First-principles data

| crystal | case | functional | remark | result |
|---|---|---|---|---|
| reaction Rh(C2H4)2(acac)* → Rh(C2H4)2* + acac* on Rh(111) precovered with 6.4 CH3 per nm² | 1.57 nm² cell, acac: acetylacetonate | harmonic transition-state theory on RPBE//rev-vdW-DF2 | the barrier may be too high, as the path starts above the reactants' lowest state; the saddle is mainly another motion than the bond's breaking; may be too fast, as any rise to the separated fragments isn't counted; the reactant is unbound in this method, so this means little | 200 °C forward rate constant, log10(k/s⁻¹) -30.0; 300 °C forward rate constant, log10(k/s⁻¹) -23.0; 400 °C forward rate constant, log10(k/s⁻¹) -18.1 |
| Si2H6* → SiH3SiH2* + H* on the Si-terminated tetragonal WSi2(112) surface with 9.6 CO/nm² preadsorbed | simulation cell of 1.24 nm² in the surface plane | harmonic transition-state theory on rev-vdW-DF2 | this method missed its lab check on clean surfaces' barriers; the surface itself rearranges; the layer rearranges into a lower form than its reference; an adsorbed state may be short-lived; the layer has a lower arrangement that the search missed; counts from the reactant's rearranged layer; the search may have missed a lower arrangement of the layer; may include a further rebuilding of the surface; the layer is metastable | 200 °C forward rate constant, log10(k/s⁻¹) -6.2; 300 °C forward rate constant, log10(k/s⁻¹) -3.0; 400 °C forward rate constant, log10(k/s⁻¹) -0.7 |
| elementary step CHCCHCHCHC* → CCHCHCHCC* + H* at the Al/Ru-terminated (110) surface of RuAl | - | harmonic transition-state theory on optB88-vdW//rev-vdW-DF2 | the same calculation in rev-vdW-DF2 missed its lab check on barriers | 200 °C forward rate constant, log10(k/s⁻¹) 4.7; 300 °C forward rate constant, log10(k/s⁻¹) 6.3; 400 °C forward rate constant, log10(k/s⁻¹) 7.4; log10 of the reverse rate constant in s⁻¹ at 300 °C, per site at unit coverages 7.0 |
| the reaction Ir(MeCp)(cod)* → Ir(cyclo[C(CH2)CHCHCHCH])(cod)* + H* on Ir(111) precovered with 7.4 O per nm² | 1.61 nm² cell, cod: 1,5-cyclooctadiene | harmonic transition-state theory on RPBE//rev-vdW-DF2 | includes a transfer of charge that depends on the cell, and is probably overstated; may be too fast, as any rise to the separated fragments isn't counted; the reactant is unbound in this method, so this means little | 200 °C forward rate constant, log10(k/s⁻¹) -4.5; 300 °C forward rate constant, log10(k/s⁻¹) -1.6; 400 °C forward rate constant, log10(k/s⁻¹) 0.4 |
| dissociation of adsorbed SiH2Cl2 into adsorbed SiHCl2 and H on the Co-covered, Si-terminated CoSi2(111) surface (5.4 Co nm⁻²) | simulation cell of 1.12 nm² in the surface plane | harmonic transition-state theory on r2SCAN+rVV10//rev-vdW-DF2 | the same calculation in rev-vdW-DF2 missed its lab check on clean surfaces' barriers; may include the slab's own magnetism; an adsorbed state may be short-lived; it may split as it lands | 200 °C forward rate constant, log10(k/s⁻¹) 12.6; 300 °C forward rate constant, log10(k/s⁻¹) 12.6; 400 °C forward rate constant, log10(k/s⁻¹) 12.7 |
| reaction Hf(CH3O)(MeCp)2(CH2)* → Hf(CH3O)(MeCp)2* + CH2* on Hf/N-terminated HfN(100) | - | harmonic transition-state theory on rev-vdW-DF2 | this method missed its lab check on barriers; only an estimate, as no saddle converged | 200 °C forward rate constant, log10(k/s⁻¹) -0.8; 300 °C forward rate constant, log10(k/s⁻¹) 1.9; 400 °C forward rate constant, log10(k/s⁻¹) 3.7; log10 of the reverse rate constant in s⁻¹ at 300 °C, per site at unit coverages 5.5 |
| reaction ScCp2Cl* → ScCp2* + Cl* on Al/Sc-terminated Al3Sc(111) precovered with 15.3 Al per nm² | simulation cell of 2.03 nm² in the surface plane | harmonic transition-state theory on rev-vdW-DF2 | this method missed its lab check on clean surfaces' barriers; the surface itself rearranges; the layer rearranges into a higher form than its reference, and a lower one may exist; only an estimate, as no saddle converged; may be too fast, as any rise to the separated fragments isn't counted | 200 °C forward rate constant, log10(k/s⁻¹) 4.8; 300 °C forward rate constant, log10(k/s⁻¹) 6.2; 400 °C forward rate constant, log10(k/s⁻¹) 7.1; base-10 logarithm of the reactive sticking coefficient at 300 °C 0.0 |
| surface reaction CH3OH* → CH3O* + H* on aluminum-terminated D023-ZrAl3(110) | - | harmonic transition-state theory on r2SCAN+rVV10//rev-vdW-DF2 | the same calculation in rev-vdW-DF2 missed its lab check on barriers | 200 °C forward rate constant, log10(k/s⁻¹) 9.2; 300 °C forward rate constant, log10(k/s⁻¹) 9.9; 400 °C forward rate constant, log10(k/s⁻¹) 10.3; log10 of the reverse rate constant in s⁻¹ at 300 °C, per site at unit coverages -2.8; base-10 logarithm of the reactive sticking coefficient at 300 °C 0.0 |
| reaction Ru(cymene)(chd)* → Ru(cyclo[C(CH(CH3)2)CHCHC(CH2)CHCH])(chd)* + H* on Ru(0001) precovered with 5.0 O per nm² | 1.59 nm² cell, chd: 1,3-cyclohexadiene, cymene: p-cymene | harmonic transition-state theory on rev-vdW-DF2 | this method missed its lab check on clean surfaces' barriers; may be too fast, as any rise to the separated fragments isn't counted | 200 °C forward rate constant, log10(k/s⁻¹) 10.4; 300 °C forward rate constant, log10(k/s⁻¹) 10.8; 400 °C forward rate constant, log10(k/s⁻¹) 11.1 |
| the reaction Si2Cl6* → SiCl2SiCl3* + Cl* on Si-terminated C54-TiSi2(111) precovered with 1.7 C6H6 per nm² | 1.82 nm² cell | harmonic transition-state theory on r2SCAN+rVV10//rev-vdW-DF2 | the same calculation in rev-vdW-DF2 missed its lab check on clean surfaces' barriers; may be too fast, as any rise to the separated fragments isn't counted | 200 °C forward rate constant, log10(k/s⁻¹) 8.0; 300 °C forward rate constant, log10(k/s⁻¹) 8.8; 400 °C forward rate constant, log10(k/s⁻¹) 9.3; log₁₀ of the reaction probability per gas-surface collision at 300 °C, without blocking by the layer -2.8 |
| NbBr5* + H* → NbBr4* + HBr* on Si-terminated NbSi2(10-12) with a H precoverage of 9.8 per nm² | simulation cell of 1.53 nm² in the surface plane | harmonic transition-state theory on rev-vdW-DF2 | this method missed its lab check on clean surfaces' barriers; the surface itself rearranges; the layer rearranges into a higher form than its reference, and a lower one may exist; it may split as it lands; the barrier may be too high, as the path starts above the reactants' lowest state; the saddle has no imaginary mode on a rigid slab; may be too fast, as any rise to the separated fragments isn't counted | log10 of the forward rate constant in s⁻¹ at 200 °C, per site at unit coverages -4.9; log10 of the forward rate constant in s⁻¹ at 300 °C, per site at unit coverages -1.5; log10 of the forward rate constant in s⁻¹ at 400 °C, per site at unit coverages 0.8 |
| *Ni(C2H5)Cl → *NiCl + *C2H5 on the Al-terminated (100) facet of NiAl | - | harmonic transition-state theory on rev-vdW-DF2 | this method missed its lab check on barriers | 200 °C forward rate constant, log10(k/s⁻¹) 8.1; 300 °C forward rate constant, log10(k/s⁻¹) 9.0; 400 °C forward rate constant, log10(k/s⁻¹) 9.7; log10 of the reverse rate constant in s⁻¹ at 300 °C, per site at unit coverages 6.8 |